DFT results

| Formula | System | Method | Remark | Result |
|---|---|---|---|---|
| β-Ga2O3 | Ta incorporated on the Ga sublattice (Ta_Ga), in its lowest form at each charge | DD-r2SCAN | the supercell may bias an open shell's anisotropy; not checked against measurements | minimum principal component of the elastic dipole tensor, charge state +1, Fermi level at the valence band maximum (positive for expansion) 6.1 eV; P2 (principal elastic dipole components ordered P1 ≤ P2 ≤ P3, positive = expansive), q = +1, EF = E_VBM 7.6 eV; P_max(q = +1, EF = E_VBM), largest eigenvalue of the elastic dipole tensor (positive = expansion) 11.6 eV |
| θ-Al2O3 | Si incorporated on the Al sublattice (Si_Al), in its lowest form at each charge | DD-r2SCAN | not checked against measurements | minimum principal component of the elastic dipole tensor, charge state -1, Fermi level at the valence band maximum (positive for expansion) -3.8 eV; P2 (principal elastic dipole components ordered P1 ≤ P2 ≤ P3, positive = expansive), q = -1, EF = E_VBM 5.6 eV; P_max(q = -1, EF = E_VBM), largest eigenvalue of the elastic dipole tensor (positive = expansion) 11.9 eV |
| cubic In2O3 | oxygen divacancy (Vac_O–Vac_O), in its lowest form at each charge | DFT-HSE06 | the pair may not be bound; not checked against measurements | minimum principal component of the elastic dipole tensor, charge state +4, Fermi level at the valence band maximum (positive for expansion) 6.6 eV; P2 (principal elastic dipole components ordered P1 ≤ P2 ≤ P3, positive = expansive), q = +4, EF = E_VBM 11.7 eV; P_max(q = +4, EF = E_VBM), largest eigenvalue of the elastic dipole tensor (positive = expansion) 15.6 eV |
| Si | Cu substitutional (Cu_Si), in its lowest form at each charge | DFT-r2SCAN | the spin is unsure | minimum principal component of the elastic dipole tensor, charge state +1, Fermi level at the valence band maximum (positive for expansion) -6.6 eV; P2 (principal elastic dipole components ordered P1 ≤ P2 ≤ P3, positive = expansive), q = +1, EF = E_VBM -6.6 eV; P_max(q = +1, EF = E_VBM), largest eigenvalue of the elastic dipole tensor (positive = expansion) 7.0 eV |